| Formula | Space group | System | Functional | Remark | Average outward relaxation of the first-neighbor shell around the defect [Å] | Largest displacement of a host atom [Å] |
|---|---|---|---|---|---|---|
| trigonal HfMoCN | P3m1 | neutral hafnium vacancy defect (VHf), supercell of 36 atoms | DFT-r2SCAN | - | 0.085 | 0.098 |
| trigonal barium magnesium niobate | P-3m1 | neutral barium vacancy defect (VBa) (site 1 of 2), supercell of 30 atoms | DFT-r2SCAN | - | 0.022 | 0.065 |
| Zn2Ga3AlO8 | R-3m | neutral Ga-on-Zn antisite, 28-atom cell | DFT-PBEsol | - | -0.040 | 0.053 |
| monoclinic Pt8GeSi3 | P2/m | neutral silicon vacancy defect (VSi) (site 1 of 2), supercell of 24 atoms | DFT-PBEsol | - | -0.050 | 0.095 |
| W2MoVS8 | Pmm2 | neutral V-on-W antisite (site 1 of 2), 24-atom cell | PBE+D3(BJ) | - | -0.053 | 0.055 |
| tetragonal Co2HfSi2 | I4/mmm | neutral cobalt vacancy defect (VCo), biaxially strained by -1.5% in the (001) plane (ordered-cell indices), supercell of 25 atoms | DFT-PBE | - | -0.249 | 0.250 |
| alpha-Ga4GeO8 | - | neutral gallium vacancy defect (VGa) (6-fold site), supercell of 26 atoms | DFT-PBE | - | 0.166 | 0.331 |
| Ga3AlN4 | Cm | neutral N vacancy (site 3 of 4), 32-atom cell | DFT-PBEsol | - | -0.061 | 0.118 |
| 4H-BaSrMn2O6 | - | neutral manganese vacancy defect (VMn), supercell of 40 atoms | DFT-PBEsol | not the ground state | 0.137 | 0.338 |
| orthorhombic TaWCN | Pmm2 | neutral nitrogen vacancy defect (VN), supercell of 32 atoms | DFT-PBEsol | - | 0.009 | 0.021 |
| cubic CsO4Cl | F-43m | neutral cesium vacancy defect (VCs), supercell of 24 atoms | DFT-PBE | - | 0.010 | 0.010 |
| cubic SrTiO3 | Pm-3m | neutral Sr vacancy, 40-atom cell | DFT-PBE | - | 0.077 | 0.077 |
| hexagonal WMoS4 | P-6m2 | neutral tungsten vacancy defect (VW), biaxial ε_∥ = +3% on (0001), 24 atoms/cell | PBE+D3(BJ) | - | 0.038 | 0.085 |
| trigonal MgZn5O6 | P3m1 | neutral zinc vacancy defect (VZn) (site 3 of 5), supercell of 36 atoms | DFT-PBE | - | 0.292 | 0.355 |
| Bi3SbTe6 | P1 | neutral Te vacancy (site 2 of 6), 30-atom cell | r2SCAN+D3(BJ) | - | -0.116 | 0.529 |
| rock-salt TaC | Fm-3m | neutral C vacancy, 32-atom cell | DFT-PBE | - | 0.044 | 0.044 |
| tetragonal CaAg2P2 | I4/mmm | neutral silver vacancy defect (VAg), supercell of 25 atoms | DFT-PBE | - | -0.081 | 0.142 |
| perovskite cesium calcium fluoride | - | neutral calcium vacancy defect (VCa), supercell of 35 atoms | DFT-PBEsol | - | 0.151 | 0.278 |
| tetragonal BaIr2P2 | I4/mmm | neutral iridium-on-phosphorus antisite defect (IrP), supercell of 25 atoms | DFT-PBEsol | - | -0.132 | 0.405 |
| InGa3As2Sb2 | P3m1 | neutral Sb-on-As antisite (next to 3 Ga and 1 In), under +1.6% of biaxial strain in the (0001) plane, 32-atom cell | DFT-PBE | - | 0.118 | 0.167 |
| cubic Ag4Br3Cl | Pm-3m | neutral chlorine vacancy defect (VCl), supercell of 32 atoms | DFT-PBE | - | 0.126 | 0.335 |
| hexagonal Ga2SeS | P-6m2 | neutral selenium-on-gallium antisite defect (SeGa) (next to 1 Ga and 3 S), supercell of 32 atoms | PBE+D3(BJ) | - | 0.214 | 0.860 |
| orthorhombic NbWMo2S8 | Pmm2 | neutral sulfur vacancy defect (VS) (next to 2 Mo and 1 Nb), supercell of 24 atoms | PBE+D3(BJ) | - | -0.023 | 0.055 |
| MnO | R-3m | neutral Mn vacancy, 28-atom cell | DFT-r2SCAN | - | 0.234 | 0.248 |
| orthorhombic aluminum niobate | Pbcn | neutral niobium-on-aluminum antisite defect (NbAl), supercell of 48 atoms | DFT-r2SCAN | - | 0.124 | 0.254 |
| K3TaNb2O9 | Amm2 | neutral Nb vacancy, 30-atom cell | DFT-PBEsol | - | -0.154 | 1.307 |
| tetragonal Th2N2Se | I4/mmm | neutral nitrogen vacancy defect (VN), supercell of 25 atoms | DFT-r2SCAN | - | 0.087 | 0.091 |
| monoclinic Pt3TeSe5 | Cm | neutral selenium vacancy defect (VSe) (site 4 of 5), supercell of 27 atoms | PBE+D3(BJ) | - | -0.006 | 0.069 |
| aurostibite (gold diantimonide) | - | neutral gold-on-antimony antisite defect (AuSb), supercell of 24 atoms | DFT-PBE | - | -0.033 | 0.254 |
| WO3 | P4/mmm | neutral O vacancy (site 2 of 2), under +2% of biaxial strain in the (001) plane, 32-atom cell | DFT-PBEsol | - | 0.127 | 0.235 |
| kochkarite (PbBi4Te7) | P-3m1 | neutral Te vacancy (site 3 of 4), 36-atom cell | PBE+D3(BJ) | - | -0.209 | 0.219 |
| Zn6Te5Se | P31m | neutral Te vacancy (site 1 of 2), 36-atom cell | DFT-r2SCAN | - | -0.337 | 0.760 |